Simulation summary

SrRuFeGe2 (F222) was studied in r2SCAN, where its density of states within about 0.4 eV of the Fermi level equals 0.457 states/eV per atom, its spin polarisation near the Fermi level equals -14.96 % and its largest spin moment on one atom equals 2.661 μB.

BaAuIn3 (I4mm) was studied in r2SCAN+rVV10, where its density of states within about 0.2 eV of the Fermi level equals 0.370 states/eV per atom.

Within PBEsol, RbMgBiCl6 (P312) is found to have a volume of 32 Å³/atom.

Ag3SO4F (P-43m) was studied in r2SCAN+D4 (remark: without LO-TO splitting), where its highest zone-center phonon frequency equals 1059 cm-1.

Within PBEsol, HfCu3S4 (I-42m) is found to have a bulk modulus of 87 GPa.

Within HSE06+BSE, RbScMgBr6 (P312) is found to have a binding energy of the lowest direct exciton of 1.713 eV, an energy of the lowest bright exciton of 3.171 eV and a refractive index at 589 nm with excitons of 1.929.

Sr6Bi3I2Br (C2/m) was studied in PBEsol, where its formation energy equals -1.4 eV/atom.

Within PET-OMat-S (machine-learned potential), Mo3As (Pm-3n) (on the lattice of Nb3As) (remark: without LO-TO splitting) is found to have a highest zone-center phonon frequency of 179 cm-1.

Pb3Sn2Se4Te (R3m) was studied in HSE06, where its calculated band gap equals 0.4 eV.

Pb2HfZrO6 (P1) (at 6 GPa) was studied in HISS, where its calculated smallest direct gap equals 4.329 eV.

V6PtSi (Pm-3) was studied in TPSS, where its calculated band gap equals 0.0 eV.

Rb2PbSe2O8 (R-3m) was studied in MACE-MPA-0 (machine-learned potential), where its lowest optical phonon at the zone centre (negative if imaginary) equals 16.90 cm⁻¹.